Computed values

| Compound | Method | Remark | Static relative permittivity |
|---|---|---|---|
| non-crystalline 27.6Al2O3·36.8ZnO·31.6SiO2·3.9P2O5 | r2SCAN meta-GGA | a learned potential made the glass | 8.120 |
| non-crystalline 37.5Al2O3·52.9SiO2·9.6B2O3 | r2SCAN meta-GGA | a learned potential made the glass | 5.570 |
| non-crystalline 95.3SiO2·4.7B2O3 | r2SCAN meta-GGA | a learned potential made the glass | 3.747 |
| non-crystalline Sn14Ge17Se69 | r2SCAN meta-GGA | a learned potential made the glass | 11.199 |
| non-crystalline 82SiO2·18ZrO2 | r2SCAN meta-GGA | a learned potential made the glass | 5.424 |
| non-crystalline 68.4SiO2·16.4Al2O3·15.1B2O3 | r2SCAN meta-GGA | a learned potential made the glass | 4.340 |
| non-crystalline 31.3In2O3·47.3ZnO·21.4Ga2O3 | r2SCAN meta-GGA | a learned potential made the glass | 14.537 |
| amorphous Sn63Zn19Si10Ga8 oxide | r2SCAN meta-GGA | a learned potential made the glass | 13.326 |